DFT results

| compound | symmetry | case | method | result |
|---|---|---|---|---|
| Sc₃ZrO | No. 8 | - | optPBE-vdW | mean density of states in a window of roughly ±0.4 eV centred on EF 1.114 states/eV per atom |
| Mn₂Co₂₁B₆ | No. 225 | Al_B, 1 of 6 replaced | BEEF-vdW | mean density of states in a window of roughly ±0.4 eV centred on EF 1.163 states/eV per atom; DOS spin polarization near EF -42.37 %; net spin magnetization integrated over the cell 30.35 μB; maximum spin magnetic moment on a single atom 3.140 μB |